Computed values

Formula, Case, Method, Remark, Result
(101) surface of α-cristobalite SiO₂ with 4.9 single Si-OH groups per nm², "reaction O-[C3H9Si]* + HfCl4 → O-HfCl3* + [C3H9Si]Cl at a full inhibitor layer of (dimethylamino)trimethylsilane (bound by SiMe3(NMe2) + H* → SiC3H9* + C2H7N; 2.5 per nm²), in-plane cell area 1.63 nm²", rev-vdW-DF2//r2SCAN+rVV10, not checked against measurements, ΔE‡ relative to the separated reactants 1.31 eV; reaction energy from the separated reactants to the separated products -0.18 eV
β-Si₃N₄(0001) surface terminated with 6.0 Si-H and 6.0 NH groups per nm², "reaction Si-H* + Hf(NMe2)4 → Si-NMe2* + HfH(NMe2)3 (Hf(NMe2)4 = tetrakis(dimethylamido)hafnium), in-plane cell area 1.50 nm²", optB88-vdW//r2SCAN+rVV10, not checked against measurements, adsorbed-product state energy with respect to the isolated reactants -0.12 eV; reaction energy from the separated reactants to the separated products 0.32 eV; ΔE_des (gaseous product) 0.44 eV
clean (110) surface of copper, "reaction [C4H9S]* + MoO2Cl2 → Cl* + [C4H9S]MoO2Cl at a full inhibitor layer of butanethiol (bound by BuSH → C4H9S* + ½ H2; 5.6 per nm²), in-plane cell area 1.08 nm²", rev-vdW-DF2//r2SCAN+rVV10, not checked against measurements, adsorbed-product state energy with respect to the isolated reactants -0.22 eV; reaction energy from the separated reactants to the separated products 0.68 eV
"model ruthenium native oxide, disordered RuO₂ on Ru(0001), OH density 3.8 per nm²", "reaction Hf(NEtMe)4 → C12H31HfN4* + H* (by C-H scission; Hf(NEtMe)4 = tetrakis(ethylmethylamido)hafnium), in-plane cell area 1.57 nm²", RPBE//r2SCAN+rVV10, r2SCAN+rVV10 missed its lab check on barriers; a structure isn't fully relaxed; its electronic state is in doubt; one patch of a glass that a learned potential made, ΔE‡ relative to the separated reactants 0.94 eV
clean TiN(100), "reaction [C4H3S]* + Mo(CO)6 → [C4H3S]Mo(CO)5* + CO at a full inhibitor layer of thiophene (bound by thiophene → C4H3S* + ½ H2; 3.9 per nm²), in-plane cell area 1.78 nm²", optB88-vdW//r2SCAN+rVV10, not checked against measurements; its electronic state is in doubt, Ea from the adsorbed state 1.20 eV
clean (110) surface of tungsten, "reaction AlMe2(OiPr) → AlC4H10O* + CH3* (AlMe2(OiPr) = isopropoxodimethylaluminium) at a full inhibitor layer of aniline (bound by aniline → C6H6N* + ½ H2; 2.7 per nm²), less one molecule per cell,, 1.48 nm² surface unit cell, gas-phase pressure of 10 Pa", transition-state theory on optB88-vdW//r2SCAN+rVV10, not checked against measurements; with estimated vibrations, "Arrhenius activation energy for reaction from the adsorbed state (250 °C) 0.14 eV; decadic logarithm of the rate coefficient in s⁻¹ for reaction out of the adsorbed state at 250 °C 11.7; log10(k_rev/s⁻¹) at 250 °C 10.0; log10 of the forward rate per site in s⁻¹ at 250 °C, ignoring the reverse reaction 4.3"
"pristine cubic TaN(100), distorted", "reaction Ru(dmbd)(CO)3 → Ru(dmbd)(CO)2* + CO* (Ru(dmbd)(CO)3 = tricarbonyl(2,3-dimethylbutadiene)ruthenium), in-plane cell area 1.54 nm²", optB88-vdW//r2SCAN+rVV10, r2SCAN+rVV10 missed its lab check on barriers; a lower path may exist; a structure isn't fully relaxed; an unconfirmed saddle; includes a rearrangement of the surface; its electronic state is in doubt; the adsorbed molecule has a nearly broken bond; the ideal slab's distortion is peculiar to this cell, Ea from the adsorbed state 0.86 eV
bare Ru(0001), "HfCl4 adsorbed on a full inhibitor layer of 1-octanethiol (bound by OctSH → C8H17S* + ½ H2; 5.7 per nm²), 1.57 nm² cell", optB88-vdW//r2SCAN+rVV10, not checked against measurements, "molecular E_ads, negative for exothermic adsorption -0.41 eV"
amorphous WO3 with 4.1 OH per nm² (a model of tungsten's native oxide), "bis(ethylbenzene)molybdenum adsorbed, 1.46 nm² cell", r2SCAN+rVV10, an electron probably moves on adsorption; one patch of a glass that a learned potential made; the adsorbed molecule is an ion, change in the cell's dipole moment on adsorption (positive if its positive end points outward) 1.89 e Å; zero-point energy (ZPE) contribution to the adsorption energy 0.08 eV; molar entropy of adsorption (harmonic) at 250 °C and 1 bar -199 J/(mol K)
amorphous MoO3 with 4.1 OH per nm² (a model of molybdenum's native oxide), "reaction [C2H5O]* + MoO2Cl2 → Cl* + [C2H5O]MoO2Cl at a full inhibitor layer of ethanol (bound by EtOH + OH* → C2H5O* + H2O; 3.4 per nm²), less one molecule per cell,, 1.46 nm² cell, gas at 10 Pa", transition-state theory on HSE06-D3(BJ)//r2SCAN+rVV10, "not checked against measurements; from a constrained structure, not a true saddle; in the adsorbed product the ligand only bridges to the surface; one patch of a glass that a learned potential made; the constraint may raise the top; the products lie above the transition state; with estimated vibrations", "log10 of the site-normalised net rate (s⁻¹) at 250 °C, parallel reactions not considered 1.3; log10 of the site-normalised net rate (s⁻¹) at 400 °C, parallel reactions not considered 0.7; log10 of the site-normalised net rate (s⁻¹) at 550 °C, parallel reactions not considered 0.5"
Ge(100)-(2×1):H with one H per dimer atom, "reaction Ge-H* + Si2H6 → Ge-SiH3* + SiH4, 1.28 nm² surface unit cell, gas-phase pressure of 10 Pa", transition-state theory on r2SCAN+rVV10, this method missed its lab check on sticking probabilities; other bonds change too; with estimated vibrations, "log10 of the site-normalised net rate (s⁻¹) at 150 °C, parallel reactions not considered -18.7; log10 of the site-normalised net rate (s⁻¹) at 250 °C, parallel reactions not considered -14.7; log10 of the site-normalised net rate (s⁻¹) at 350 °C, parallel reactions not considered -12.0; log10 of the site-normalised net rate (s⁻¹) at 450 °C, parallel reactions not considered -10.1"
"Si(110), with one H on each top Si atom", "reaction Si-H* + Si3H8 → Si-SiH3* + SiH3(SiH3), 1.25 nm² cell, gas at 10 Pa", transition-state theory on optB88-vdW//r2SCAN+rVV10, r2SCAN+rVV10 missed its lab check on sticking probabilities, "log10 of the site-normalised net rate (s⁻¹) at 150 °C, parallel reactions not considered -24.5; log10 of the site-normalised net rate (s⁻¹) at 250 °C, parallel reactions not considered -19.9; log10 of the site-normalised net rate (s⁻¹) at 350 °C, parallel reactions not considered -16.8; log10 of the site-normalised net rate (s⁻¹) at 450 °C, parallel reactions not considered -14.5"
amorphous HfO2 with 6.7 OH per nm², "reaction O-H* + HfCp(NMe2)3 → O-Hf(C5H5)(NMe2)2* + HNMe2 (HfCp(NMe2)3 = (cyclopentadienyl)tris(dimethylamido)hafnium) at a full inhibitor layer of octylphosphonic acid (bound by OctPO3H2 + OH* → PC8H17O3* + H* + H2O; 5.0 per nm²), 1.19 nm² cell, gas at 10 Pa", transition-state theory on r2SCAN+rVV10, "not checked against measurements; a structure isn't fully relaxed; from a constrained structure, not a true saddle; one patch of a glass that a learned potential made; the reference layer relaxed to a lower form; with estimated vibrations", "log₁₀ of the Arrhenius prefactor for the surface reaction starting from the adsorbed state, in s⁻¹, at 250 °C 8.1; decadic logarithm of the rate coefficient in s⁻¹ for reaction out of the adsorbed state at 250 °C -161.2"
hydroxylated wurtzite ZnO(0001) (5.6 bridging OH/nm²), "reaction Hf(NMe2)4 → Hf(NMe2)3* + NMe2* (Hf(NMe2)4 = tetrakis(dimethylamido)hafnium) at a full inhibitor layer of (dimethylamino)trimethylsilane (bound by SiMe3(NMe2) + H* → SiC3H9* + C2H7N; 2.8 per nm²), less one molecule per cell,, 1.44 nm² surface unit cell, gas-phase pressure of 10 Pa", transition-state theory on rev-vdW-DF2//r2SCAN+rVV10, "not checked against measurements; a lower path may exist; a surface atom is drawn up, over an unknown barrier; from a constrained structure, not a true saddle; other bonds change too; the polar slab has an unscreened field; the top may be a constrained point on the way into the layer; with estimated vibrations", "log10 of the site-normalised net rate (s⁻¹) at 150 °C, parallel reactions not considered -8.6; log10 of the site-normalised net rate (s⁻¹) at 250 °C, parallel reactions not considered -8.4; log10 of the site-normalised net rate (s⁻¹) at 350 °C, parallel reactions not considered -8.7"
"4H-SiC(0001), with one H on each top Si atom", "reaction Si-H* + HfCp(NMe2)3 → Si-Hf(C5H5)(NMe2)2* + HNMe2 (HfCp(NMe2)3 = (cyclopentadienyl)tris(dimethylamido)hafnium), 0.98 nm² cell", optB88-vdW//r2SCAN+rVV10, not checked against measurements; on the hexagonally stacked one of this polytype's two terraces, reaction energy from the separated reactants to the separated products 0.74 eV
clean (111) surface of iridium, "reaction HfCp(NMe2)3 → Hf(C5H5)(NMe2)2* + NMe2* (HfCp(NMe2)3 = (cyclopentadienyl)tris(dimethylamido)hafnium), in-plane cell area 1.02 nm²", rev-vdW-DF2//r2SCAN+rVV10, not checked against measurements; the path is probably at a poor site, "reaction energy from the separated reactants to the adsorbed products, with the surface annealed -2.82 eV"